Computed values

Formula & Space group & Functional & Bare plasma frequency ω$_{pl}$ [eV] & Root mean square (RMS) electron velocity on the Fermi surface [×10⁵ m/s] & Interconnect figure of merit ρλ [×10⁻¹⁶ Ω m²] & Lowest plasma frequency ω$_p$ [eV] & Largest principal plasma frequency [eV] & ρ$_{0λ}$ along the best axis [×10⁻¹⁶ Ω m²] \\
\hline
YMgPt$_2$Ga$_4$ & Amm2 & r2SCAN & 4.89 & 7.15 & 15.6 & 4.35 & 5.63 & 11.8 \\